Calculated properties

## TiZnCd2 in P4/mmm
LDA (VWN) results
D(E) averaged from about 0.2 eV below to about 0.2 eV above EF: 0.897 states/eV per atom
Fermi-surface average of vF: 3.254 10⁵ m/s